* FeGaAl (space group I4mm, tetragonal), at 6 GPa: PBE0 cell volume per atom 12.0 Å3/atom
* ZrGeO4 (space group P21/c, monoclinic): SCAN orientationally averaged effective hole mass (harmonic average) 1.936 m_0
* SrPdFeAs2 (space group F222, orthorhombic), uniaxial ε_[001] = +2.4%, ε⊥ = 0: PBEsol average DOS within approximately ±0.4 eV of the Fermi level 0.583 states/eV per atom, maximum local spin moment 2.288 μ_B, energy difference ΔE with respect to the unstrained lattice 1.717 meV atom⁻¹, uniaxial tensile stress (negative in compression) 1.398 GPa
* calcium ferrite-type CaAl2O4 (space group Pnma), +1.5% biaxial strain in the (001) plane: r2SCANh computed energy band gap 6.55 eV